Formula & Case & Functional & Remark & ΔΔE_ads vs. clean surface (positive = weaker binding) [eV] \\
\hline
HCl* on Cl-precovered Mo(110), 8.0 Cl nm⁻² & 1.12 nm² cell & r²SCAN+rVV10//rev-vdW-DF2 & the same calculation in rev-vdW-DF2 missed its lab check on clean surfaces; an adsorbed state may be short-lived; it binds differently on the clean surface & 0.22 \\
atomic H adsorbed on Ru(0001) precovered with 1.3 dmbd per nm² & 1.59 nm² cell, dmbd: 2,3-dimethylbutadiene & rev-vdW-DF2 & this method missed its lab check on clean surfaces; the clean surface's cell may differ in width & 0.02 \\